Simulation summary

Calculations on Ga at the C position ($\mathrm{Ga_{C}}$) in 4H-CSi (P6$_3$mc) (4H phase, 1×10²⁰ cm⁻³ defects on C h sites, charge state -1, without free-carrier scattering) with PBEsol (partly with r2SCAN force constants) + T-matrix and Boltzmann transport (remark: the same calculation in r2SCAN missed its lab check on dopants that give free carriers; the defect's scattering is probably a little low) yield an average phonon-defect scattering rate at 2 THz of 0.78 ns⁻¹, an average phonon-defect scattering rate at 3 THz of 7.3 ns⁻¹, an average phonon-defect scattering rate at 4 THz of 110 ns⁻¹, an average phonon-defect scattering rate at 6 THz of 97 ns⁻¹, an average phonon-defect scattering rate at 8 THz of 130 ns⁻¹ and an average phonon-defect scattering rate at 12 THz of 120 ns⁻¹.